Calculated properties

r2SCAN+SOC run on rhombohedral LiAgF6 (R-3, rhombohedral) finished: hole-band spin splitting = 0.00 meV, spin-splitting parameter α of the valence band = 0.00 eV Å, conduction-band spin splitting = 0.00 meV, spin-splitting parameter α of the conduction band = 0.00 eV Å
r2SCAN+SOC run on orthorhombic CaSnO3 (Pnma, orthorhombic) finished: hole-band spin splitting = 0.00 meV, spin-splitting parameter α of the valence band = 0.00 eV Å, conduction-band spin splitting = 0.00 meV, spin-splitting parameter α of the conduction band = 0.00 eV Å
r2SCAN+SOC run on BaPdSc2Se4 (Cmcm) finished: hole-band spin splitting = 0.00 meV, spin-splitting parameter α of the valence band = 0.00 eV Å, conduction-band spin splitting = 0.00 meV, spin-splitting parameter α of the conduction band = 0.00 eV Å
r2SCAN+SOC run on rhombohedral Rb3Y3HfSe8 (R-3m, rhombohedral) finished: hole-band spin splitting = 0.00 meV, spin-splitting parameter α of the valence band = 0.00 eV Å, conduction-band spin splitting = 0.00 meV, spin-splitting parameter α of the conduction band = 0.00 eV Å
r2SCAN+SOC run on hexagonal CsAuCl2 (P63/mmc, hexagonal) finished: hole-band spin splitting = 0.00 meV, spin-splitting parameter α of the valence band = 0.00 eV Å, conduction-band spin splitting = 0.00 meV, spin-splitting parameter α of the conduction band = 0.00 eV Å
r2SCAN+SOC run on Cs5TlBr6 (C2/m) finished: hole-band spin splitting = 0.00 meV, spin-splitting parameter α of the valence band = 0.00 eV Å, conduction-band spin splitting = 0.00 meV, spin-splitting parameter α of the conduction band = 0.00 eV Å
r2SCAN+SOC run on tetragonal CsCaBi (P4/nmm, tetragonal) finished: hole-band spin splitting = 0.00 meV, spin-splitting parameter α of the valence band = 0.00 eV Å, conduction-band spin splitting = 0.00 meV, spin-splitting parameter α of the conduction band = 0.00 eV Å
r2SCAN+SOC run on SrAlVO5 (C2/c) finished: hole-band spin splitting = 0.00 meV, spin-splitting parameter α of the valence band = 0.00 eV Å, conduction-band spin splitting = 0.00 meV, spin-splitting parameter α of the conduction band = 0.00 eV Å